Relaxed structures from a DFT study of Ru on Ge's site in GeO2 (P42/mnm)

They can include metastable forms, forms that only their symmetry keeps from distorting, and reference structures, such as a clean host or a free molecule. Many lattices were held, and may come from another functional. Learned potentials proposed many of the starting structures, and made any amorphous part.

A supercell with the defect (47 Ge, 96 O and 1 Ru atoms, net moment 2 μB), relaxed in HSE06:
144
Lattice="0 8.8233 8.6103 8.8233 0 -8.6103 0 8.8233 -8.6103" pbc="T T T"
O 7.464 7.463 -14.341
O 7.97 5.267 -12.915
Ge 6.617 6.617 -12.91
O 5.267 7.97 -12.914
O 7.968 9.679 -12.889
Ge 8.821 4.411 -11.482
O 7.47 7.47 -11.472
Ge 4.411 8.821 -11.482
O 5.761 10.177 -11.476
O 7.47 11.886 -11.476
O 7.968 5.261 -10.043
Ge 6.616 6.616 -10.043
O 5.261 7.968 -10.043
O 3.555 9.678 -10.047
O 7.968 9.678 -10.038
Ge 6.615 11.032 -10.043
O 5.265 12.382 -10.045
O 7.968 14.091 -10.047
O 7.479 3.046 -8.61
Ge 4.412 4.411 -8.61
O 5.762 5.762 -8.61
O 3.046 7.479 -8.611
O 7.47 7.469 -8.61
Ge 4.407 8.823 -8.61
O 5.76 10.177 -8.611
O 7.47 11.886 -8.61
Ge 6.616 2.207 -7.167
O 5.266 3.558 -7.176
O 3.557 5.266 -7.177
O 7.968 5.261 -7.178
Ge 2.207 6.615 -7.167
Ge 6.616 6.616 -7.178
O 5.261 7.968 -7.177
O 3.555 9.678 -7.173
O 7.968 9.678 -7.183
Ge 2.22 11.043 -7.163
Ge 6.615 11.031 -7.178
O 5.265 12.382 -7.176
O 7.968 14.092 -7.173
Ge 6.603 15.427 -7.162
O 7.954 0.868 -7.094
O 0.869 7.955 -7.094
O 5.753 1.359 -5.73
O 3.061 3.061 -5.742
O 7.464 3.07 -5.73
Ge 4.412 4.411 -5.739
Ge 8.821 4.41 -5.739
O 1.359 5.753 -5.73
O 5.763 5.762 -5.742
O 3.07 7.464 -5.73
O 7.47 7.469 -5.749
Ge 0 8.823 -5.697
Ge 4.41 8.821 -5.739
O 1.359 10.183 -5.73
O 5.76 10.177 -5.745
O 3.065 11.889 -5.734
O 7.469 11.886 -5.745
Ge 4.412 13.235 -5.739
O 5.758 14.581 -5.734
Ge 6.614 2.209 -4.299
O 5.264 3.559 -4.304
O 3.558 5.264 -4.304
O 7.971 5.267 -4.306
Ge 2.209 6.614 -4.299
Ge 6.617 6.617 -4.311
O 0.855 7.968 -4.279
O 5.267 7.97 -4.307
O 3.556 9.676 -4.304
O 7.968 9.679 -4.332
Ge 2.206 11.029 -4.3
Ge 6.614 11.032 -4.311
O 0.853 12.379 -4.304
O 5.264 12.382 -4.306
O 3.559 14.088 -4.306
O 3.065 3.065 -2.876
Ge 4.412 4.412 -2.871
O 1.354 5.761 -2.866
O 5.758 5.758 -2.877
O 3.063 7.47 -2.866
O 7.463 7.463 -2.88
Ge 0 8.823 -2.853
Ge 4.413 8.825 -2.871
O 1.354 10.177 -2.862
O 5.753 10.183 -2.88
O 3.061 11.884 -2.868
O 7.464 11.894 -2.88
Ge 0.002 13.236 -2.871
Ge 4.412 13.235 -2.871
O 1.36 14.576 -2.88
O 5.762 14.586 -2.868
O 3.07 16.287 -2.88
O 7.954 9.692 -1.516
O 0.869 16.778 -1.516
Ge 2.22 2.22 -1.448
O 0.855 3.555 -1.437
O 3.558 5.265 -1.435
Ge 2.208 6.615 -1.433
Ge 6.603 6.604 -1.448
O 0.855 7.968 -1.428
O 5.268 7.968 -1.437
O 3.562 9.678 -1.433
Ge 2.207 11.03 -1.433
Ge 6.616 11.031 -1.444
O 0.855 12.385 -1.433
O 5.266 12.381 -1.434
O 3.558 14.089 -1.434
Ge 2.208 15.439 -1.443
Ru 0 0 0
O 1.375 1.376 0
O 3.066 3.065 0
Ge 0 4.407 0
Ge 4.412 4.412 0
O 1.354 5.76 0
O 5.758 5.758 0
O 7.448 7.448 0
O 3.063 7.47 0
Ge 0 8.823 0
Ge 4.416 8.824 0
O 1.354 10.177 0
O 5.777 10.167 0
O 3.061 11.884 0
Ge 0 13.239 0
O 1.343 14.601 0
O 0.855 3.555 1.437
O 3.558 5.265 1.435
Ge 2.208 6.615 1.433
O 0.855 7.968 1.428
O 5.268 7.968 1.437
O 3.562 9.678 1.433
Ge 2.207 11.03 1.433
O 0.855 12.385 1.433
O 1.354 5.76 2.866
O 3.063 7.469 2.866
Ge 0 8.823 2.853
Ge 4.413 8.825 2.872
O 1.354 10.177 2.862
Ge 0.002 13.236 2.871
Ge 2.209 6.614 4.299
O 0.856 7.968 4.279
O 3.556 9.676 4.304
Ge 2.206 11.029 4.299
O 0.853 12.38 4.304
Ge 0 8.823 5.697
O 1.36 10.183 5.73
